Calculated properties

Crystal & Symmetry & Case & lab value & Theory & Remark & Result \\
\hline
1T-TiSe$_{2}$ & P$\bar{3}$m1, no. 164 & under 2 GPa & - & GFN1-xTB (tight binding) & doubtful: it relaxed to a cell whose proportions differ from the given one's by over 8% & electronic density of states near the Fermi level (within about 0.2 eV) 0.754 states/eV per atom; average electron speed at the Fermi level 1.032 10⁵ m/s \\
InLa$_{2}$ScO$_{6}$ & R3, no. 146 & - & - & MACE-MPA-0 (machine-learned potential) & - & C$_{44}$ 54.84 GPa; Hill-averaged Poisson ratio 0.267; v$_{L}$ (polycrystal) 5.245 km/s; polycrystalline transverse sound velocity 2.957 km/s; Debye temperature Θ$_{D}$ from the average sound velocity 403.8 K \\
ordered Ga$_{0.5}$Al$_{1.5}$O$_{3}$ & R$\bar{3}$, no. 148 & +1% (0001) biaxial strain & - & LDA & - & volume per atom 9.2 A^3/atom \\
Zn$_{2}$MgTe$_{3}$ & P3m1, no. 156 & +1.6% (11$\bar{2}$0) biaxial strain & - & r²SCAN & - & volume per atom 30.8 A^3/atom \\
Ni$_{2}$Si & Pnma, no. 62 & uniaxially strained by +3% along [100] & - & GGA-PBEsol & - & longest Ni bond length in the first coordination shell 2.798 angstrom; mean ε$_{trans}$ -0.922 % \\
MnSbS3 & R-3 & -0.8% biaxial strain in the (0001) plane & - & vdW-DF-C09 & doubtful: the gap is so narrow that the bands may be inverted & electron effective mass m* 0.80 m₀ \\
LuLaO$_{3}$ & P3m1, no. 156 & +0.8% (0001) biaxial strain & unstrained LuLaO3 (perovskite, Pnma): optical gap = 5.6 eV & HSE06 & - & calculated direct band gap 6.050 eV \\
NdCoGa3 & Pm-3m & - & - & GGA-PBE & - & enthalpy of formation -0.45 eV atom⁻¹ \\